Formula & Theory & Spacing [Å] \\
\hline
Cr (110) bonded to lithium metasilicate-structured Li$_2$SiO$_3$ (100) & r²SCAN+rVV10 & 2.28 \\
Ta (110) bonded to olivine-structured BeAl$_2$O$_4$ (100) & r²SCAN+rVV10 & 2.04 \\
Rh (001) bonded to C (001) (diamond type) & r²SCAN+rVV10 & 1.81 \\
Pt (001) bonded to thortveitite-structured Sc$_2$Si$_2$O$_7$ (110) & r²SCAN+rVV10 & 2.00 \\
CuZn(110) on LaScO3(001) (orthorhombic perovskite structure) & r²SCAN+rVV10 & 2.10 \\
In (101) bonded to Al$_2$O$_3$ (01−12) (corundum type) & r²SCAN+rVV10 & 2.47 \\
Cu$_3$Au (111) bonded to paratellurite-structured TeO$_2$ (101) & r²SCAN+rVV10 & 2.21 \\
In (101) bonded to orthorhombic perovskite-structured LaScO$_3$ (010) & r²SCAN+rVV10 & 1.87 \\
Sb (0001) bonded to SiO$_2$ (110) (rutile type) & r²SCAN+rVV10 & 2.71 \\
Be (0001) bonded to rhombohedral oxyfluoride-structured YOF (0001) & r²SCAN+rVV10 & 2.22 \\
Rh(001) on KBr(110) (rock salt structure) & r²SCAN+rVV10 & 2.50 \\
Os (0001) bonded to wolframite-structured InTaO$_4$ (010) & r²SCAN+rVV10 & 1.99 \\